Simulation summary

| formula | space group | system | method | remark | result |
|---|---|---|---|---|---|
| c-elemental silicon | - | interstitial Os atom, charge -1, spin 1/2, about D2d symmetry, nucleus: Si with 4 Si at 2.35 to 2.36 Å, 4.49 Å from the atom with the most spin, mean of 8 alike | PBEsol on HSE06 geometries | - | local spin population from Voronoi analysis 0.010 electrons |
| Si(110), with one H on each top Si atom versus amorphous SiO2 with 4.1 OH per nm² | - | initial uptake of SiH3Cl with no inhibitor, 10 Pa precursor partial pressure | transition-state theory on r2SCAN+rVV10 (no better than guessing on published processes) | this method missed its lab check on sticking probabilities; first steps on ideal surfaces, not a film's selectivity; one patch of a glass that a learned potential made; the limits are for a further step that takes 1 s or no time; the slab has a lower form; this approach missed its lab check on selectivity | lower limit of log10 of the uptake rate on H-terminated Si(110) over that on SiO2 (400 °C) -10.1; lower limit of log10 of the uptake rate on H-terminated Si(110) over that on SiO2 (500 °C) -8.7; lower limit of log10 of the uptake rate on H-terminated Si(110) over that on SiO2 (600 °C) -7.6; upper limit of log10 of the uptake rate on H-terminated Si(110) over that on SiO2 (400 °C) -8.6; upper limit of log10 of the uptake rate on H-terminated Si(110) over that on SiO2 (500 °C) -7.4; upper limit of log10 of the uptake rate on H-terminated Si(110) over that on SiO2 (600 °C) -6.5 |
| the reaction MoO2Cl2* → MoOCl2* + O* on Mo(321) precovered with 10.8 O per nm² | - | 1.11 nm² cell | optB88-vdW//rev-vdW-DF2 | the same calculation in rev-vdW-DF2 missed its lab check on clean surfaces' barriers; the barrier may be far too high, as the path may not begin at the reactant's lowest pose; the saddle has no imaginary mode on a rigid slab; the layer rearranges into a higher form than its reference, and a lower one may exist; an earlier saddle may be higher | ETS relative to the gas-phase reactant -1.89 eV; difference in gas-referenced transition-state energy between the covered and clean surfaces (covered − clean) 3.91 eV |
| decomposition of adsorbed RhCl(CO) to adsorbed RhCl and adsorbed CO on Rh(111) with 6.0 preadsorbed N atoms per nm² | - | supercell area of 1.01 nm² | r2SCAN+rVV10//rev-vdW-DF2 | this method puts whole depositions too far uphill; the layer has a lower arrangement that the search missed; the slab's lower magnetic state isn't used | reaction energy for separately adsorbed reactants and products -0.10 eV |
| Ga,Ta-codoped polar orthorhombic ZrO2 (Pca2₁) with 3.12% Ga and 3.12% Ta on the cation sites | - | 0 GPa, one Zr30GaTaO64 quasirandom supercell, lowest of the unconstrained ferroelectric switching paths found, 32 formula units | r2SCAN+rVV10 | not checked against measurements | ΔEsw (switching barrier) 21.7 meV per formula unit |
| Li2BaMg2Ge2 | R-3m | r²SCAN geometry | r2SCAN + Boltzmann transport with a constant mean free path | this method missed its lab check; its Fermi surface is small, so slight doping could change this greatly; the bands' parts of the mean Hall coefficient nearly cancel, so unequal scattering could change even its sign | ordinary RH (B ∥ a, B → 0, 295 K) -159 ×10⁻¹⁰ m³/C; RH (ordinary, B → 0, B ∥ c, T = 295 K, negative if electron-like) 138 ×10⁻¹⁰ m³/C; low-field ordinary Hall constant at 295 K, averaged over field directions (positive if hole-like) -60.2 ×10⁻¹⁰ m³/C |
| one Li atom on free-standing monolayer 1H-MoSe2 with two Se vacancies, one in each face and as close as they can be | - | where it lands | r2SCAN+rVV10 | this method missed its lab check | distance from the sheet's mid-plane 2.49 Å |
| GaN (0001) face covered with adsorbed hydrogen | - | reaction GaCl3(g) + H* → GaCl2* + HCl(g) (exchange with a surface group; the molecule's Cl atom bonds to the surface group's H atom, and the rest of the molecule stays on the surface) at a surface Ga atom, 0.75 ML H coverage, 1.05 nm² surface cell | ωB97M-V//r2SCAN+rVV10 | not checked against measurements; a lower path may exist | activation energy from the adsorbed state 1.92 eV; energy of the transition state above the separated reactants 0.28 eV; reverse barrier from the adsorbed products 1.41 eV |